Simulation summary

| crystal | case | method | remark | average bond distance in metal layer 7 counting from the face with the higher vacuum energy [Å] | average bond distance in metal layer 8 counting from the face with the higher vacuum energy [Å] |
|---|---|---|---|---|---|
| a free-standing (011) film of 8 cation layers cut from monoclinic (P21/c) Hf0.5Zr0.5O2 | Hf and Zr in alternate planes, with 3 × (O replaced by 2 F) on each face per 38 Å² cell | r2SCAN+rVV10 | not checked against measurements | 2.124 | 2.071 |